- Co₂Fe₆Ta₃Sc (No. 156): DFT (r2SCAN) E_f -0.11 eV/atom
- V₂OCl₄ (No. 84): r²SCAN+U+rVV10 net spin moment 0.57 μB/atom
- alpha-Al₂O₃: DFT (r2SCAN) net spin moment 0.00 μB/atom
- Mn4Ge (I4/m), (121) surface: DFT (r2SCAN) workfunction 4.27 eV
- Al₂KSbO₆ (No. 12): DFT (r2SCAN) calculated band gap 3.40 eV
- Fr₂Te (No. 62): r²SCAN+rVV10 cell volume per atom 52.0 A^3/atom
- GaInFeYN₄ (No. 1): DFT (r2SCAN) density ρ 6.08 g/cm³, signed distance to the hull of all other phases (positive above) 82 meV atom⁻¹, atomisation energy per atom 4.78 eV/atom, total density of states (TDOS) at E_F 0.06 per eV per atom
- NiAs-type TiSe: DFT (r2SCAN) net spin moment 0.00 μB/atom
- ZnMn₆GeN₂ (No. 59): DFT (r2SCAN) cell volume per atom 12.4 A^3/atom
- TiZnLiF₇ (No. 146): DFT (r2SCAN) calculated min. direct gap 4.64 eV
- NiK₂As₂ (No. 63): hybrid DFT (HSE06) calculated min. direct gap 1.40 eV, calculated E_g (with SOC) 1.40 eV
- Y2CoSnO6 (P31m): r²SCAN+U+rVV10 (remark: the magnetic order is undecided) net spin moment 0.10 μB/atom
- AlGa₂InO₆ (No. 51): DFT (r2SCAN) density ρ 5.98 g/cm³, signed distance to the hull of all other phases (positive above) 60 meV atom⁻¹, atomisation energy per atom 5.15 eV/atom
- Mn₂Na₂Cs₃F₉ (No. 139): r²SCAN+U density ρ 4.52 g/cm³, signed distance to the hull of all other phases (positive above) 14 meV atom⁻¹
- In₃ScS₆ (No. 162): r²SCAN+rVV10 cell volume per atom 21.8 A^3/atom
- Hf4Zr3N (I4/mmm): DFT (r2SCAN) calculated band gap 0.00 eV
- ZnTiN2 (I-42d): hybrid DFT (HSE06) calculated min. direct gap 3.70 eV
- Si₃B₁₀C (No. 8): DFT (r2SCAN) shear modulus μ 165 GPa, Young's modulus (Y) 381 GPa
- Tl₃Mn₄As₄ (No. 139): DFT (r2SCAN) net spin moment 0.00 μB/atom
- Be₂GeON₂ (No. 9): DFT (r2SCAN) E_f -1.37 eV/atom
- MoAu₄O₄ (No. 14): DFT (r2SCAN) cell volume per atom 14.6 A^3/atom
- CrBiGeO₅ (No. 58): r²SCAN+U+rVV10 net spin moment 0.00 μB/atom
- TiMnSrN₃ (No. 12): DFT (r2SCAN) calculated band gap 0.90 eV
- beta-TeO₂ (No. 61): r²SCAN+rVV10 E_f -1.11 eV/atom; vs experimental value: formation enthalpy = -323 kJ/mol (orthorhombic)
- Y6Rh5Cu (Cmmm), (100) surface: DFT (r2SCAN) surface energy γ 1.29 J/m^2
- SrMo2O4 (P-1): DFT (r2SCAN) cell volume per atom 12.9 A^3/atom
- Fe₄Nb₄TaGe₄(210) surface (No. 87): DFT (r2SCAN) surface energy γ 2.30 J/m^2
- TiLi₁₁P₅ (No. 8): DFT (r2SCAN) E_f -0.83 eV/atom
- IrRuO₅ (No. 31): r²SCAN+rVV10 cell volume per atom 11.3 A^3/atom
- NbAlInTe₅ (No. 2): r²SCAN+rVV10 E_f -0.47 eV/atom
- ZnHgAg₂Cl₄ (No. 121): DFT (r2SCAN) high-frequency dielectric constant ε_∞ (r2SCAN) 3.65
- NbLa₂O₅ (No. 84): DFT (r2SCAN) E_f -3.42 eV/atom